Simulation summary

Q: What does HSE06 give for ordered Mg0.25Hg0.75S (P-43m)?
A: The calculated energy gap is 1.4 eV.